Simulation summary

DFT-HSE06 predicts that Pd_Pt (site 3 of 3) in tetragonal RhPt₅ (P4/mmm) (1 in 45) has an electronic DOS in a window of about ±0.4 eV centered on the Fermi energy of 1.091 states/eV per atom.

PBEsol+D3(BJ) gives N substituting for O (site 2 of 3) in BaSn2O3 (Pca21) (1 in 12) (remark: doubtful: the moment doesn't fit the electron count, so bands are partly filled on this k-mesh) a total spin moment per cell of 0.634 μB and a largest local spin magnetic moment μ_spin of 0.141 μB.

MACE-MPA-0 (machine-learned potential) predicts that neutral Co_Ru in tetragonal RuCo₂Cu (P4/mmm) (32-atom cell, from the pure elements) has a formation energy of -0.39 eV.

DFT-PBEsol gives Ni substituting for Ag in BaAgSb (P63/mmc) (1 in 8) a substitution energy of 0.71 eV.

PET-OMAD-S (machine-learned potential) predicts that orthorhombic ordered Zr₂Se₀.₂₅S₀.₇₅ (Imm2) has a G_VRH of 48.53 GPa, an E_Hill of 126.8 GPa, a max. Γ phonon freq. (computed cell) of 326.4 cm-1, an energy relative to the composition-weighted average of Zr₂S and Zr₂Se in their P63/mmc forms of 6.726 meV atom⁻¹, a Hill-averaged Poisson ratio of 0.306 and a speed of sound (longitudinal, polycrystalline) of 5.276 km s⁻¹.

DFT-HSE06 predicts that a (110) surface slab of LaCu₂ (about 13 Å thick, with Ge for the outermost Cu) has an electronic DOS in a window of about ±0.2 eV centered on the Fermi energy of 0.540 states/eV per atom.

DFT-r2SCAN gives the (010) surface of YWN3 (C2/m) (5.3 Å film) a conduction band minimum below the vacuum level of 4.40 eV.

vdW-DF-C09 gives Pt_Au in cubic LaAuCu₄ (F4̄3m) (1 in 4) (remark: doubtful: it includes the strain energy of another functional's geometry) a substitution energy of -0.21 eV.